Calculated properties

* α-quartz SiO2(10-10) with 7.6 vicinal OH/nm², C atom (bonded to 3 H and In; one of 3 alike) of intact adsorbed InMe3, 0.76 nm⁻² coverage: HSE06 ΔSCF on r2SCAN+rVV10 geometries (remark: its lab check passed, but had no case like this) C 1s binding energy (referenced to the vacuum level of the adsorbate-free surface, calibrated to one measured line) 288.99 eV
* bare monoclinic HfO2(001), C atom (bonded to H, 2 C and Ru; one of 4 alike) of intact adsorbed Ru(EtCp)2, coverage 0.95 per nm²: HSE06 ΔSCF on r2SCAN+rVV10 geometries (remark: its lab check passed, but had no case like this; the surface is metastable, as it has a lower form; partly dissociated, with a bond stretched by over 18%; a bond of the surface opens) C 1s binding energy (referenced to the vacuum level of the adsorbate-free surface, calibrated to one measured line) 290.43 eV
* α-Al2O3(0001) with mixed termination after chlorination, 5.1 terminal Cl and 5.1 bridging OH per square nanometre, C atom (in C9H24HfN3; bonded to 3 H and C; one of 3 alike) of the adsorbed product of the step O-H* + Hf(NEtMe)4 → O-Hf(NEtMe)3* + HNEtMe, 0.73 nm⁻² coverage: HSE06 ΔSCF on r2SCAN+rVV10 geometries (remark: its lab check passed, but had no case like this; the product may have lower forms) C 1s binding energy (referenced to the vacuum level of the adsorbate-free surface, calibrated to one measured line) 291.27 eV